{"compound": "4H-SiC", "space_group": "No. 186", "system": "substitutional As impurity at the Si site adjacent to a substitutional vanadium impurity at the Si site, 4H polytype, charge +1, spin 1/2, on the hexagonal site of Si and the quasi-cubic site of Si, about Cs symmetry, nucleus: C with 3 Si at 1.87 Å and 1 V at 1.97 Å, 1.97 Å from the atom with the most spin", "method": "DD-PBE0 on HSE06 geometries", "A_iso(¹³C) [MHz]": -15.4, "dipolar ¹³C hyperfine coupling constant T (A∥ = a_iso + 2T) [MHz]": 1.57, "Voronoi atomic spin population ρ [electrons]": -0.003}
{"compound": "C", "space_group": "No. 227", "system": "Ag on a lattice site (AgC), charge -2, spin 1/2, about Cs symmetry, nucleus: C with 4 C at 1.52 to 1.55 Å, 2.31 Å from the atom with the most spin", "method": "HSE06 hybrid DFT", "A_iso(¹³C) [MHz]": 30.0, "dipolar ¹³C hyperfine coupling constant T (A∥ = a_iso + 2T) [MHz]": 2.97, "Voronoi atomic spin population ρ [electrons]": 0.025, "site-projected net spin of s character (PAW sphere) [electrons]": 0.004, "atomic p spin population ρ_p (PAW sphere) [electrons]": 0.014}
{"compound": "monoclinic ZrO2", "space_group": "No. 14", "system": "C–Hf complex (CO–HfZr), charge +3, spin 1/2, on the O site with 3 Zr at a mean 2.09 Å, about C1 symmetry, nucleus: C with 2 O at 1.38 to 1.39 Å, 2 Zr at 2.33 to 2.64 Å and 1 Hf at 2.46 Å, part of the defect and with the most spin", "method": "DD-PBE0 on HSE06 geometries", "A_iso(¹³C) [MHz]": 85.9, "dipolar ¹³C hyperfine coupling constant T (A∥ = a_iso + 2T) [MHz]": 56.1, "Voronoi atomic spin population ρ [electrons]": 0.516}
{"compound": "h-BN", "space_group": "P63/mmc", "system": "C on N's site next to Si on B's site, at the measured lattice, charge +1, spin 1/2, about Cs symmetry, nucleus: C with 2 B at 1.51 Å and 1 Si at 1.74 Å, part of the defect and with the most spin", "method": "DD-PBE0 on HSE06 geometries", "A_iso(¹³C) [MHz]": 40.1, "dipolar ¹³C hyperfine coupling constant T (A∥ = a_iso + 2T) [MHz]": 59.9, "Voronoi atomic spin population ρ [electrons]": 0.660}
{"compound": "β-Si3N4", "space_group": "No. 176", "system": "C–Mg complex (CN–MgSi), charge 0, spin 1/2, on the N site with 3 Si at a mean 1.73 Å, about C1 symmetry, nucleus: C with 1 N at 1.53 Å, 2 Si at 1.91 Å and 1 Mg at 2.27 Å, part of the defect and with the most spin", "method": "HSE06 hybrid DFT", "A_iso(¹³C) [MHz]": 91.7, "dipolar ¹³C hyperfine coupling constant T (A∥ = a_iso + 2T) [MHz]": 67.6, "Voronoi atomic spin population ρ [electrons]": 0.678, "site-projected net spin of s character (PAW sphere) [electrons]": 0.026, "atomic p spin population ρ_p (PAW sphere) [electrons]": 0.370}